Calculated properties

HSE06 ΔSCF on r2SCAN+rVV10 geometries run on α-cristobalite SiO2 (101) with silanol number αOH = 4.9 nm⁻² (single silanols), C atom (in C5MoO5; bonded to O and Mo; C-O 1.15 Å, C-Mo 2.04 Å; one of 4 alike) of the adsorbed product of the step Mo(CO)6 → Mo(CO)5* + CO, surface concentration Γ = 0.61 nm⁻² (remark: not checked against measurements; the product may have lower forms) finished: core-level C 1s binding-energy shift (relative to C bonded to O and Mo in gaseous hexacarbonylmolybdenum) = -1.10 eV
r2SCAN run on monoclinic HfO2 (P21/c), H_i–Si_Hf complex, in the q = +1 charge state (remark: such values missed their lab check) finished: initial-state O 1s BE shift vs. pristine bulk (one atom, 3.2 Å from defect center) = 0.25 eV, initial-state O 1s BE shift vs. pristine bulk (one atom, 3.4 Å from defect center) = 0.28 eV, initial-state O 1s BE shift vs. pristine bulk (one atom, 4.0 Å from defect center) = 0.58 eV
DD-PBE0 run on O vacancy with two H inside, in amorphous InGaZnO (cation ratio In:Ga:Zn = 3:1:2), averaged over sites (remark: a learned potential made the glass; not checked against measurements) finished: reaction energy per H for filling the vacancy from H2 gas (negative = favorable), charge state 0 when empty and 0 when filled, Fermi level at the CBM = 0.32 eV, reaction energy per H for filling the vacancy from H2 gas (negative = favorable), charge state +2 when empty and 0 when filled, Fermi level at the CBM = -0.01 eV
r2SCAN+rVV10 run on hydroxylated bixbyite In2O3(111) surface with 3.4 bridging OH/nm², band of the O-H stretch of OH bonded to three In (one mode per cell) at the reacting site before the step O-H* + MoO2Cl2 → O-MoO2Cl* + HCl, supercell cross-section 1.8 nm² finished: average length of the bonds undergoing the stretching vibration = 0.964 Å, Cartesian interatomic force constant along the bond = 49.5 eV/Å²
PBEsol run on AlN(0001) with NH2 and NH3 coadsorbed in a 3:1 ratio and occupying all top-layer Al sites, band of the scissor of NH2 bonded to Al (the higher in wavenumber of 2 such; 2 modes per cell), supercell cross-section 1.0 nm² (remark: the slab has an unscreened polarization field) finished: ω_harm (intensity-weighted mean) = 1519 cm-1
r2SCAN ΔSCF on r2SCAN+rVV10 geometries run on bare Si(100) in the p(2×2) buckled-dimer reconstruction, C atom (bonded to 2 H, O and C) of intact adsorbed EtOH, surface concentration Γ = 0.85 nm⁻² (remark: not checked against measurements; less sure, as electrons probably drifted into a level that the hole pulls down) finished: core-level C 1s binding-energy shift (relative to C bonded to 2 H, O and C in gaseous EtOH) = -0.03 eV, final-state (screening) part of the C 1s shift (relative to C bonded to 2 H, O and C in gaseous EtOH) = -2.22 eV
CCSD(T)//PBE0-D3(BJ) run on gas-phase reaction HCHO → HCO + H (remark: not checked against measurements) finished: ΔrH(298 K) = 368.1 kJ/mol
r2SCAN+rVV10 run on Si2N2O in non-crystalline form, reaction Si-O + NH3 → Si-NH2 + H-O of one molecule with one Si-O bond, lowest among the bonds of this kind examined (remark: barely checked against measurements; a learned potential made the glass; probably about 0.2 eV too low, to judge by coupled cluster on molecules; the attacked bond doesn't fully break) finished: energy of the transition state with respect to the separated reactants (free molecule and glass) = 0.25 eV